Computed values

| crystal | space group | system | theory | result |
|---|---|---|---|---|
| AgBrCs<sub>2</sub> | R3m, no. 160 | in the unit cell of Cs<sub>2</sub>AgCl | B3PW91 | calculated electronic band gap 2.41 eV |
| AlInPt<sub>2</sub> | Cmcm, no. 63 | - | HSE06 | DOS within ~0.2 eV of E<sub>F</sub> 0.243 states/eV per atom |